First-principles data

crystal & symmetry & theory & powder SHG coefficient [pm/V] & largest nonlinear optical coefficient d with fundamental and second harmonic polarised in the same direction [pm/V] & Miller's delta [pm/V] \\
\hline
Ca$_{3}$Si$_{2}$O$_{6}$(OH)$_{2}$·2H$_{2}$O & Cc & DFT-r2SCAN & 0.22 & 0.40 & 0.045 \\
MgBeS$_{2}$ & Cm & DFT-r2SCAN & 1.47 & 2.84 & 0.039 \\
SrLaPSe & R3m & DFT-r2SCAN & 9.81 & 13.7 & 0.038 \\
BaGeTeO$_{6}$ & P312 & DFT-r2SCAN & 0.82 & 1.19 & 0.072 \\
Li$_{2}$CaGeO$_{4}$ & I-42m & DFT-r2SCAN & 0.65 & 0.88 & 0.068 \\
PdP$_{2}$S$_{6}$ & C2 & DFT-r2SCAN & 135 & 202 & 0.137 \\
Pb3SnTe4 & Pmn21 & DFT-r2SCAN & 177 & 419 & 0.072 \\
β-Li$_{2}$BeSiO$_{4}$ & - & DFT-r2SCAN & 0.23 & 0.54 & 0.050 \\
chalcopyrite-type ZnGeP$_{2}$ & - & DFT-r2SCAN & 70.3 & 96.0 & 0.080 \\
CdZnSeS & R3m & DFT-r2SCAN & 17.8 & 39.7 & 0.133 \\
Lu$_{3}$Y$_{13}$O$_{24}$ & P1 & DFT-r2SCAN & 0.06 & 0.09 & 0.003 \\
Ba$_{2}$YInS$_{5}$ & Cmc2$_{1}$ & DFT-r2SCAN & 5.86 & 10.3 & 0.072 \\